An In atom (with a share of the trapped electrons; neighbours O at 2.11, 2.17, 2.24, 2.26 and 2.34 Å; nearest metal In at 2.91 Å; 2.42 Å from the defect) at an O vacancy holding one H (charge -1; as H on metal; the missing O was bonded to 4 In; nearest metals In at 2.0 Å, In at 2.2 Å, In at 2.3 Å, In at 2.4 Å and Zn at 3.3 Å) in a-In-Zn-O (cation ratio In:Zn = 5:1) was studied in LAK ΔSCF on r2SCAN geometries (remark: not checked against measurements; a learned potential made the glass; it may ionize in a larger cell; metals trap two of the electrons, and in HSE06 such forms are almost never as stable as charge +1; without the cell's charged background, about 0.2 eV higher per unit of positive charge), where its In 3d core-level binding energy shift relative to the In average in the defect-free film equals -0.50 eV.
A C atom (in CH3; bonded to 3 H, and to 3 W of the surface) of the adsorbed product of the step InMe3 → InMe2* + Me* on W(110) (clean surface) (adsorbed at an areal density of 0.88/nm²) was studied in r2SCAN ΔSCF on r2SCAN+rVV10 geometries (remark: its lab check passed, but had no case like this; the product may have lower forms), where its C 1s core-level binding energy relative to E_F (calibrated against one experimental peak) equals 284.45 eV.
the reaction Rh(acac)(cod)* → Rh(cyclo[CH2CH2CHCHCH2CHCHCH])(acac)* + H* on Rh(100) (acac: acetylacetonate, cod: 1,5-cyclooctadiene) was studied in rev-vdW-DF2, where its r(C···H) of the scissile bond in the transition structure equals 1.50 Å, its rigid-slab imaginary frequency at the first-order saddle point, given as a positive number equals 756 cm^-1, its net charge on the adsorbate at the saddle point (Bader partitioning) equals -0.54 e and its zero-point energy correction to the forward activation energy equals -0.17 eV.
The Se–vacancy pair moving on the As sublattice in cubic GaAs (path: the lowest for long-range travel, charge -2) was studied in r²SCAN, where its activation energy for migration equals 3.15 eV.
Within r²SCAN, ordered In-for-Ge substitution (1 per 16 Ge sites) in Ge (space group Fd-3m, #227) (neutral Ge15In supercell, space group F-43m, uniaxial tension along [111], all other stress components relaxed) is found to have a [1-10] lateral strain at a longitudinal tensile strain of 15% of -2.0 %, a [1-10] lateral strain at a longitudinal tensile strain of 17.5% of -2.2 % and a [1-10] lateral strain at a longitudinal tensile strain of 20% of -2.6 %.
a Ga vacancy near the interface of SiO2 on polar Al0.25Ga0.75N (3.2 Å into the Al0.25Ga0.75N from interface 1, the metal face, (0001), of Al0.25Ga0.75N against SiO2, site bonded to 4 N) was studied in HSE06 (remark: one site in one model; this method missed its lab check), where its Fermi contact coupling of 14N at the atom carrying the most spin, charge state -1 equals 17.9 MHz.
Within PBE0-D3(BJ)//ωB97X-D3(BJ), the pre-reaction complex of the gas-phase protolysis SiH2I2 + HN(CH3)2 → SiH2IN(CH3)2 + HI (multiplicity: singlet) (remark: not checked against measurements) is found to have a H(298 K) − ΣH(free reactants, 298 K) of -37.7 kJ mol⁻¹.
Zr–N bond cleavage in ZrF3-NHZr(OH)3 (a cluster model of an oxidized zirconium nitride surface) by HF2⁻ in aqueous solution (plus 3 explicit H2O, etchant conc. 1 M, route beginning with attachment of the incoming group to the metal) was studied in ωB97M-V/C-PCM//B3LYP-D4 (remark: this method missed its lab check; the metal has fewer neighbors than in many solids, so may react far more easily than its film; the metal may hold too few waters; ωB97M-V's barriers on metals are below measured ones; forms with a further bridge, which can be much lower, were left out), where its Gibbs free energy barrier at 25 °C (largest rise from the reactants or any preceding minimum) equals 58.3 kJ mol⁻¹ and its lg(k/s⁻¹) per bond from Eyring theory at 25 °C and c(etchant) = 1 mol/L equals 2.6.
Within RPBE//rev-vdW-DF2, the reaction Ti(CH3NCH2)* → Ti* + CH3NCH2* on Si/Ti-terminated C54-TiSi2(131) (axes a < b < c) (remark: this method puts whole depositions too far uphill) is found to have a Δ_rE for separately adsorbed species of 0.56 eV.
Within detailed balance with unit sticking on rev-vdW-DF2, NiCp(NO) adsorbed on Al-terminated Ni2Al3(10-11) (remark: this method missed its lab check on binding energies; some starts fell apart, so it may be short-lived) is found to have a log10 of the desorption rate constant in s⁻¹ at 200 °C of -16.9, a log10 of the desorption rate constant in s⁻¹ at 300 °C of -11.0 and a log10 of the desorption rate constant in s⁻¹ at 400 °C of -6.8.
a regular As-As bond near the interface of Al2O3 on As-terminated In0.5Ga0.5As(001) (1.2 Å into the In0.5Ga0.5As from interface 1, the upper As-terminated (001) face of In0.5Ga0.5As against Al2O3, total charge 0, reaction: among the atoms of As-As + NH3, a step that breaks As-Al, O-Al and N-H and forms As-H) was studied in RPBE (remark: one path at one site in one model; the reactants have a lower arrangement; the products have a lower arrangement; not checked against measurements), where its reaction energy (negative = exothermic) equals 0.21 eV.
Within transition-state theory on RPBE//r2SCAN+rVV10, the reaction O-Al(OH)(OiPr)* + H2O → O-Al(OH)2* + iPrOH (co-reactant's ligand exchange; following O-H* + AlMe2(OiPr) → O-AlMe(OiPr)* + CH4 and then O-AlMe(OiPr)* + H2O → O-Al(OH)(OiPr)* + CH4; the grafted Al is bonded to one O and one OH of the surface) on α-cristobalite SiO2(101) with 4.9 single silanols per nm² (1.63 nm² cell) (remark: r2SCAN+rVV10 missed its lab check on barriers; the products lie above the transition state) is found to have a log10(k_f/s⁻¹) at 100 °C starting from the adsorbed pre-reaction complex of 10.9, a log10(k_f/s⁻¹) at 200 °C starting from the adsorbed pre-reaction complex of 11.3, a log10(k_f/s⁻¹) at 300 °C starting from the adsorbed pre-reaction complex of 11.5 and a log10(k_f/s⁻¹) at 400 °C starting from the adsorbed pre-reaction complex of 11.7.